First-principles data

We ran HSE06 on O vacancy in amorphous Al2O3 (remark: this method failed its lab check; a learned potential made the glass) and found that its standard deviation of the (+2/+1) trap level above E_V among sites is 0.45 eV, its standard deviation of the (+1/0) trap level above E_V among sites is 0.59 eV, its standard deviation of the (-1/-2) trap level above E_V among sites is 0.51 eV, its standard deviation of the (+2/0) trap level above E_V among sites is 0.49 eV and its standard deviation of the (0/-2) trap level above E_V among sites is 0.32 eV.